First-principles data

formula	space group	system	functional	remark	result
gas-phase reaction AsH2Br → AsH + HBr	-	-	ωB97M-V	spin-contaminated	magnitude of the imaginary frequency at the transition state 587 1/cm; As-H distance of the breaking bond at the TS 1.901 Å; As-Br distance of the breaking bond at the TS 2.995 Å; length of the incipient Br-H bond at the first-order saddle point 1.545 Å
adsorbed SiH2I2 on a bare monoclinic ZrO2 (-111) surface	-	coverage 0.75 per nm², reacted: split into SiH2I (on O and Zr) and I (on Zr), 1 I-Si bond opened	ωB97M-V//r2SCAN+rVV10	not checked against measurements; other products may be lower	reactive adsorption energy from the gas (negative if exothermic) -3.12 eV
4H-silicon carbide	-	Fe substitutional on C, 4H phase, quasicubic C site, +2 charge state, spin moment 2 μ_B, Fe displaced from the lattice site, without scattering by free carriers, defect density 1e20 cm⁻³	r2SCAN + T-matrix and Boltzmann transport	this method missed its lab check on dopants that give free carriers; the defect's scattering is probably a little low; leaves out scattering by the defect's spin or reorientation	avg. phonon-defect scattering rate (ΔIFC only, f = 2 THz) 0.26 ns⁻¹; avg. phonon-defect scattering rate (ΔIFC only, f = 3 THz) 1.5 ns⁻¹; avg. phonon-defect scattering rate (ΔIFC only, f = 4 THz) 5.9 ns⁻¹; avg. phonon-defect scattering rate (ΔIFC only, f = 6 THz) 130 ns⁻¹; avg. phonon-defect scattering rate (ΔIFC only, f = 8 THz) 180 ns⁻¹; avg. phonon-defect scattering rate (ΔIFC only, f = 12 THz) 130 ns⁻¹
monoclinic Pd2PbBi	#8	relaxed using the r2SCAN functional, c the shortest axis and b the longest	r2SCAN+SOC + Boltzmann transport with a constant mean free path	the same calculation in r2SCAN missed its lab check; the mean Hall coefficient's sign depends on the scattering that is assumed	ordinary Hall coefficient R_0 in the weak-field limit at 295 K, averaged over directions (negative for electron-like carriers) -0.362 ×10⁻¹⁰ m³/C